Simulation summary

scalar-relativistic r2SCAN predicts that an isolated system of one neutral helium atom and one neutral barium atom (lowest-energy electronic state found) has an energy of the HOMO with the atoms 0.1 Å apart of -3.06 eV, an energy of the HOMO with the atoms 0.125 Å apart of -3.25 eV, an energy of the HOMO with the atoms 0.15 Å apart of -3.27 eV, an energy of the HOMO with the atoms 0.2 Å apart of -1.92 eV, an energy of the HOMO with the atoms 0.25 Å apart of -1.96 eV and an energy of the HOMO with the atoms 0.3 Å apart of -1.88 eV. RPBE//rev-vdW-DF2 gives the reaction 2 Ru(dmbd)(CO)3(g) + 3 SiHCl3(g) → Ru2Si3(s) + 6 C2H2(g) + 6 CO(g) + H2(g) + 9 HCl(g) (dmbd: 2,3-dimethylbutadiene) (remark: this method missed its lab check, putting depositions too far uphill) a ΔE_rxn (electronic) of 22.58 eV, a ΔG at 200 °C with each gas at 1 bar of 9.13 eV, a ΔG at 300 °C with each gas at 1 bar of 6.69 eV and a ΔG at 400 °C with each gas at 1 bar of 4.25 eV. rev-vdW-DF2 predicts that the reaction Rh(CH2CHCHCH2)(Cp)* → Rh(CH2CHCHCH)(Cp)* + H* on Rh(111) (remark: this method puts whole depositions too far uphill) has a ΔE_rxn (species adsorbed separately) of -0.66 eV. r2SCAN meta-GGA predicts that an O atom (bonded to 4 Zn; 2.92 Å from the defect) at interstitial H (charge -1; as H on metal; nearest metals Zn at 1.7 Å, Zn at 1.7 Å, Zn at 2.5 Å, Zn at 2.7 Å and Zn at 2.8 Å) in amorphous In-Zn-O with In:Zn = 1:3 (remark: not checked against measurements; a learned potential made the glass; usually not the lowest form at this charge; without the cell's charged background, about 0.2 eV higher per unit of positive charge; with the core hole its sign may differ) has an O 1s binding energy shift without final-state effects, relative to the O average in the defect-free film of -0.41 eV and an initial-state chemical shift of the O 1s XPS binding energy from the same atom's defect-free value of -0.34 eV. rev-vdW-DF2//r2SCAN+rVV10 predicts that GeH₄ adsorbed on Si-CH₃-terminated a-SiO₂ (4.1 Si-CH₃ nm⁻²) (adsorbed as the whole molecule, 0.69 per square nanometre) (remark: not checked against measurements; one small patch, and a learned potential made the glass) has an adsorption energy E_ads (negative = exothermic) of -0.29 eV. rev-vdW-DF2 on r2SCAN+rVV10 geometries gives the reaction Si-O + H2O → Si-OH + H-O of one molecule with one Si-O bond in a-ZrSiO₄ (one typical scissile bond of 1.58 Å, first coordination shell of the attacked Si: 4 O, of the leaving O: 1 Si and 1 Zr subtending 140°) (remark: the same calculation in r2SCAN+rVV10 missed its lab check on reaction energies; a learned potential made the glass; other bonds change too; the search is unsure in glasses with a metal; the attacked bond doesn't fully break) a ΔE_rxn (vs. free molecule + empty glass, negative = favourable) of 0.42 eV. HSE06 hybrid DFT gives H at the S position in 3R-molybdenum disulfide (Wyckoff 3a site, 3-fold coordinated by Mo, mean neighbour distance 2.40 Å) (remark: this method missed its lab check) a transition level ε(-1/0) measured from the VBM of 0.61 eV and a transition level ε(-1/0) measured down from the CBM of 0.73 eV. DD-PBE0 on HSE06 geometries gives C on O's site next to interstitial H in monoclinic ZrO2 (P21/c) (charge 0, spin 1/2, on the O site with 3 Zr at a mean 2.09 Å, about C1 symmetry, nucleus: Zr with 6 O at 2.10 to 2.24 Å, 1 C at 2.21 Å and 1 H at 2.25 Å, 2.21 Å from the atom with the most spin) (remark: this charge is never the stable one; the isotropic part lacks core polarization) an axial hyperfine parameter b of ⁹¹Zr (defined by A∥ = a + 2b) of -4.40 MHz. ωB97M-V//ωB97X-D3(BJ) gives the gas-phase bond fission of SiF₃(SH) yielding SiF₂(SH) + F (remark: not checked against measurements) a bond dissociation energy D_0 of 6.87 eV. B3LYP-D4/C-PCM with no outer waters predicts that [Zn(NO₃)(OH)(H₂O)₃] in aqueous solution (distorted octahedral, singlet, ligand bound by 2 O; ligand, in any protonation state: nitrate) has a distance from the most positive H to its bonded O atom of 0.972 Å, a ZPE of 264.0 kJ mol⁻¹ and a coordination number of zinc of 6. RPBE + defect scattering theory gives Ga at the Si position in cobalt monosilicide (#198) (remark: not checked against measurements; only the initial slope, as a whole at.% may add far less) a Δρ_0/c in the dilute limit of 54.3 μΩ cm per at.%. DD-PBE0 on r2SCAN geometries gives Cs interstitial in carbon-doped oxide (SiCOH) with CH3:Si = 2:3 (Fermi level at the middle of the band gap) (remark: not checked against measurements; the glass is a bond-switching model) a thermodynamically stable charge state of 1 e. scalar-relativistic MP2 predicts that an isolated system of one neutral sodium atom and one neutral selenium atom (lowest electronic state found, relative to the separated-atom limit) (remark: not checked against measurements) has a V(r = 0.2 Å) of 7181.3 eV, a V(r = 0.25 Å) of 4546.1 eV, a V(r = 0.3 Å) of 2980.1 eV, a V(r = 0.35 Å) of 2022.5 eV, a V(r = 0.4 Å) of 1417.1 eV and a V(r = 0.45 Å) of 1024.8 eV. CCSD(T)//ωB97X-D3(BJ) gives the reaction SiBrI₃(g) + e⁻ → SiBrI₂⁺(g) + I⁻(g) + e⁻ (remark: not checked against measurements) a thermodynamic threshold energy at 0 K of 7.17 eV. r2SCAN+rVV10 predicts that the reaction Si-O + NH3 → Si-NH2 + H-O of one molecule with one Si-O bond in a-Si₄O₅N₂ (at one 1.67 Å bond picked for a low transition state and for a low product, with the attacked Si bonded to 3 O and 1 N, and the leaving O to 2 Si at an angle of 91° to the bond, in the product) (remark: a learned potential made the glass; other bonds change too) has a Bader effective charge of the Si being attacked of 3.21 e, a leaving O Bader charge of -1.47 e, an atoms-in-molecules (AIM) net charge of the molecule's nitrogen of -1.70 e and an atoms-in-molecules (AIM) net charge of the transferred hydrogen of 0.64 e. harmonic transition-state theory on r2SCAN+rVV10//rev-vdW-DF2 predicts that dissociation of adsorbed HCN into adsorbed CH and an adsorbed N atom on Si-terminated IrSi(011) (axes b < a < c) (remark: the same calculation in rev-vdW-DF2 missed its lab check on barriers; a much lower path may exist) has a log10 of the forward rate coefficient in s⁻¹ at 200 °C of -13.1, a log10 of the forward rate coefficient in s⁻¹ at 300 °C of -8.6, a log10 of the forward rate coefficient in s⁻¹ at 400 °C of -5.4, a log10 of the reverse rate constant in s⁻¹ at 300 °C, per site at unit coverages of 5.8 and a log10 γ at 300 °C, γ = reaction probability per gas-surface collision of -12.3.